DFT results

At the phonons alone in r²SCAN, at 300 K level, cubic AlLi₃Pd₄ [Im-3m] (spin-orbit: if heavy) shows a phonon-limited electrical resistivity at 300 K (r2SCAN, including any spin-orbit correction) of 6.18 μΩ-cm and an electron mean free path λ at 300 K (r2SCAN, with any SOC correction) of 22.3 nm.